{"compound": "Sc4Ag2InAl", "space_group": "#166", "method": "r2SCAN", "enthalpy of formation [eV/atom]": -0.42}
{"compound": "Heusler Co2MnGa", "space_group": "#225", "system": "Ni_Ga center, 25% Ni doping", "method": "r2SCAN", "average DOS within approximately ±0.4 eV of the Fermi level [states/eV per atom]": 0.836, "spin polarization near the Fermi level [%]": -21.47, "net μ_spin per cell [μ_B]": 22.23, "largest atomic spin magnetic moment [μ_B]": 3.150}
{"compound": "TiTaO4(010) slab", "space_group": "#13", "system": "11.3 Å thin film", "method": "r²SCAN+D3(BJ)-ATM", "electron affinity (EA) [eV]": 4.15}
{"compound": "Ta2WCu", "system": "(110) film, about 9 Å thick", "method": "HISS", "calculated band gap E_g [eV]": 0.00}
{"compound": "Sc4TiO4Se4", "space_group": "#12", "method": "PBEsol", "average volume per atom [A^3/atom]": 16.1}
{"compound": "TiCo2NiSi2", "space_group": "#31", "system": "neutral Va_Co center (4-fold site), relative to the pure elements, supercell of 24 atoms", "method": "r2SCAN", "formation energy E_f [eV]": 1.14}
{"compound": "ordered GaP0.2As0.8", "space_group": "#119", "method": "SevenNet-l3i5 (machine-learned potential)", "enthalpy of formation [eV/atom]": -0.36}
{"compound": "MnIr4Ga3", "space_group": "#139", "system": "neutral Ga_Mn center, 32-atom supercell", "method": "r2SCAN", "average DOS within approximately ±0.4 eV of the Fermi level [states/eV per atom]": 0.206, "spin polarization near the Fermi level [%]": 38.40, "net μ_spin per cell [μ_B]": 14.16, "largest atomic spin magnetic moment [μ_B]": 4.011}
{"compound": "MnCo4Pd", "space_group": "P2/m", "method": "HSE06", "average DOS within approximately ±0.2 eV of the Fermi level [states/eV per atom]": 0.333, "spin polarization near the Fermi level [%]": -36.26, "largest atomic spin magnetic moment [μ_B]": 3.996}
{"compound": "Hf3Zr2C2N3", "space_group": "#160", "method": "PBEsol", "average DOS within approximately ±0.4 eV of the Fermi level [states/eV per atom]": 0.247}
{"compound": "Hf4VGa3(101) slab", "space_group": "#140", "system": "11.6 Å thin film", "method": "HSEsol", "workfunction [eV]": 3.81}
{"compound": "cesium hexabromouranate(IV) (Cs2UBr6)", "space_group": "#225", "method": "HSE06", "remark": "doubtful: it includes the strain energy of another functional's geometry", "enthalpy of formation [eV/atom]": -1.86}
{"compound": "Ag2CuVTe4", "space_group": "#111", "method": "HSE06", "strong-absorption edge at α = 10 × 10⁴ cm⁻¹ [eV]": 2.035, "reflectance (589 nm) [%]": 39.36, "RI at 589 nm": 4.215, "extinction coefficient κ (λ = 589 nm)": 0.780, "RI at 193 nm": 2.170, "extinction coefficient κ (λ = 193 nm)": 1.383}
{"compound": "CrPd2Au6(010) slab", "space_group": "#12", "system": "7.9 Å thin film", "method": "PBEsol", "remark": "not the ground state", "workfunction [eV]": 5.02}
{"compound": "HfSe(100) slab", "space_group": "#109", "system": "10.6 Å thin film", "method": "HSE06", "electron affinity (EA) [eV]": 3.98}
{"compound": "BaRh6Si4", "space_group": "#187", "method": "HSE06", "average DOS within approximately ±0.4 eV of the Fermi level [states/eV per atom]": 0.253}
{"compound": "ScBi3Se6", "space_group": "#11", "method": "PET-OMAD-S (machine-learned potential)", "average volume per atom [A^3/atom]": 26.7}
{"compound": "Sr2Mg6Zn3(10-10) slab", "space_group": "#189", "system": "14.7 Å thin film", "method": "WC", "remark": "doubtful: it includes the strain energy of another functional's geometry", "surface formation energy [J/m²]": 0.87}
{"compound": "Cd2Sn2As3Sb", "space_group": "#5", "system": "neutral Sn_Sb center, relative to the pure elements, supercell of 32 atoms", "method": "SCAN", "remark": "doubtful: it includes the strain energy of another functional's geometry", "formation energy E_f [eV]": 0.63}
{"compound": "Ti2Co5Cu", "space_group": "#139", "method": "r2SCAN", "remark": "doubtful", "ρ_calc [g/cm3]": 8.117, "average nearest-neighbor distance [Å]": 2.516, "unit-cell parameter a [Å]": 5.200, "unit cell dimension c [Å]": 6.870, "mean interatomic distance between copper and its 12 nearest neighbouring atoms [Å]": 2.544, "mean interatomic distance between cobalt and its 12 nearest neighbouring atoms [Å]": 2.544}
{"compound": "Ni2ZnSn3Pb", "space_group": "Cm", "method": "PBEsol", "incompressibility [GPa]": 84}
{"compound": "RaWF6", "space_group": "R-3m", "system": "neutral Li interstitial, 24-atom cell, from the pure elements", "method": "HSE06", "remark": "doubtful: it includes the strain energy of another functional's geometry", "formation energy E_f [eV]": -0.09}
{"compound": "Y2NiGe", "space_group": "P21/m", "method": "PBEsol", "remark": "without LO-TO splitting", "highest-frequency Γ mode without LO–TO splitting [cm⁻¹]": 199}
{"compound": "LaCu2Zn4", "space_group": "I4/mmm", "method": "TM", "average DOS within approximately ±0.4 eV of the Fermi level [states/eV per atom]": 0.313}